Sr4(CN2)N2 (Pnma) was studied in r²SCAN, where its hole effective mass along the a axis equals 2.2 m_0, its hole effective mass along [010] equals 12 m_0 and its hole mass parallel to the c-axis equals 39 m_0.
monoclinic Sr₈As₂N₃ (#12) was studied in r²SCAN+rVV10, where its electronic density of states at the Fermi level N(EF) equals 0.098 per eV per atom.
hexagonal Cs₂S₂O₆ (#186) was studied in r²SCAN with spin–orbit coupling, where its hole-band spin splitting equals 0.00 meV and its spin splitting ΔCB equals 0.00 meV.
hexagonal Ba₄SrInGa₅ (#187) was studied in r²SCAN, where its intensity reflection coefficient at 450 nm equals 47 %, its intensity reflection coefficient at 550 nm equals 48 %, its intensity reflection coefficient at 633 nm equals 48 % and its intensity reflection coefficient at 650 nm equals 48 %.
Within r²SCAN+rVV10, monoclinic C₉H₇NOS₂ (#14) is found to have a formation enthalpy of -0.08 eV/atom.
Within r²SCAN, tetragonal CrPd₁₂Zn₃ (#123) is found to have a mean net atomic charge of Cr from Bader analysis of 1.04 e, a mean net atomic charge of Pd from Bader analysis of -0.23 e and a mean net atomic charge of Zn from Bader analysis of 0.57 e.
monoclinic Ta₂NbSe₆ (#12) was studied in r²SCAN+rVV10, where its formation enthalpy equals -0.94 eV/atom.
Within HSE06, monoclinic K₂NbBr₄F₂ (#12) is found to have a calculated direct gap Eg^dir of 2.64 eV.
Mg4GaGe3 (Pmm2) was studied in r²SCAN, where its mean Bader basin volume V_Bader of Mg equals 6.9 Å³, its mean Bader basin volume V_Bader of Ga equals 30.9 Å³ and its mean Bader basin volume V_Bader of Ge equals 33.0 Å³.
Within HSE06, CsKEu2Sb2 (P4mm) is found to have a calculated direct gap Eg^dir of 1.29 eV.
Within HSE06, trigonal RbTlPaCl₆ (#163) is found to have a calculated direct gap Eg^dir of 3.34 eV.
orthorhombic Ba₂EuCu₃O₇ was studied in r²SCAN, where its number of 5p electrons per barium atom in filled states equals 5.9, its Ba 5p-band center vs. EF (occupied states) equals -10.85 eV, its number of 5d electrons per europium atom in filled states equals 1.2, its Eu 5d-band center vs. EF (occupied states) equals -3.59 eV, its number of 4f electrons per europium atom in filled states equals 6.3 and its Eu 4f-band center vs. EF (occupied states) equals -1.19 eV.
hexagonal Y₃MnGaS₇ (#173) was studied in r²SCAN, where its valence-band hole effective mass within the ab plane equals 2.8 m_0 and its hole mass parallel to the c-axis equals 2.2 m_0.
Within r²SCAN+rVV10, tetragonal Ba₄As₂Te (#141) is found to have a V/N of 42.7 Å3/atom.
monoclinic Na₄LiBiO₅ (#12) was studied in r²SCAN, where its formation enthalpy equals -1.56 eV/atom.
Sc4Ru3Ga (R-3m) was studied in r²SCAN (remark: metallic, and in good metals electrons carry most of the heat), where its K/μ equals 2.59, its vl equals 5.47 km s⁻¹, its transverse elastic wave velocity vt equals 2.76 km s⁻¹, its Debye-averaged speed of sound equals 3.10 km s⁻¹, its Debye temperature TD equals 360 K and its minimum lattice contribution to the thermal conductivity equals 0.93 W/mK.
Within r²SCAN+rVV10, Ca(OH)I (C2/m) is found to have a G-modulus of 12.4 GPa, a Young's modulus E of 32.8 GPa, a Poisson's ratio of 0.33, a D_calc of 3.71 g cm⁻³, a bulk modulus of elasticity of 30.2 GPa and a universal anisotropic index of 1.1.
hexagonal YAgZn (#194) was studied in r²SCAN, where its avg. Im ε_inter for λ from 800 to 2500 nm equals 35.
Within r²SCAN+U, Tl2Cu(CO3)2 (P21/c) is found to have a size of the spin moment per copper atom with spin-orbit interaction included of 0.69 Bohr magnetons.
Within r²SCAN+rVV10, tetragonal Ba₂Ag₃InBi₄ (#115) is found to have an elastic stiffness C11 of 61.9 GPa, an elastic stiffness C12 of 47.5 GPa, an elastic stiffness C13 of 38.1 GPa, an elastic stiffness C33 of 66.6 GPa, an elastic stiffness C44 of 20.3 GPa and an elastic stiffness C66 of 13.0 GPa.
Within r²SCAN, Cu2Sc2O5 (Pna21) is found to have a VB1–VB2 splitting in the spin channel of the VBM of 0.00 eV.
Within r²SCAN, tetragonal TiTaPt₂ (#123) is found to have a formation enthalpy of -0.84 eV/atom.
orthorhombic SrIr₂Al₁₀ (#63) was studied in r²SCAN, where its elastic stiffness C11 equals 233 GPa, its elastic stiffness C12 equals 64.7 GPa, its elastic stiffness C13 equals 60.4 GPa, its elastic stiffness C22 equals 246 GPa, its elastic stiffness C23 equals 58.7 GPa and its elastic stiffness C33 equals 226 GPa.
TbH3 (Fm-3m) was studied in r²SCAN (remark: metallic, and in good metals electrons carry most of the heat), where its K/μ equals 3.05, its vl equals 4.34 km s⁻¹, its transverse elastic wave velocity vt equals 2.07 km s⁻¹, its Debye-averaged speed of sound equals 2.33 km s⁻¹, its Debye temperature TD equals 338 K and its minimum lattice contribution to the thermal conductivity equals 1.1 W/mK.